| compound | space group | method | result |
|---|---|---|---|
| Ca₂AsI | R-3m | Boltzmann equation in the hybrid HSE06 | relative coherence contribution to the lattice thermal conductivity at 300 K (HSE06) 4.30 %; highest-to-lowest directional ratio of lattice thermal conductivity κl at 300 K obtained by solving the BTE with HSE06 2.07; κL along the lowest-κ direction at 300 K (HSE06, BTE) 1.02 W/m·K; mean relative phonon linewidth at 300 K (HSE06) 2.5 %; orientationally averaged κph at T = 300 K from the BTE with HSE06 force constants 1.75 W/m·K |
| ThOs2SiC | Cmcm | r2SCAN | bulk modulus 228 GPa |